Compound; Space group; Case; Theory; G_VRH [GPa]; Hill-averaged Young's modulus [GPa]; Poisson's ratio (Hill); Longitudinal wave speed c_L in a polycrystal [km/s]; v_t (polycrystal) [km/s]; Debye characteristic temperature from elastic data [K]
Ca2SrMgSi2; P21/c; 2 + 2 superlattice; PET-OMat-S+D3(BJ) (machine-learned potential); 16.29; 42.54; 0.305; 4.664; 2.469; 278.4